- α-cristobalite SiO2(101) with 4.9 single silanols per nm², band of the symmetric Ru-C stretch of C bonded to O and Ru (one mode per cell) at the reacting site after the step O-H* + RuCpEt(CO)2 → O-Ru(C5H5)(CO)2* + C2H6, 1.6 nm² cell: r²SCAN+rVV10 (remark: such values missed their lab check in r2SCAN+rVV10; the product may have lower forms; less sure, as it couples to atoms that were held) harmonic vibrational wavenumber ν̃ 494 1/cm, ω_harm (D in place of H) 492 1/cm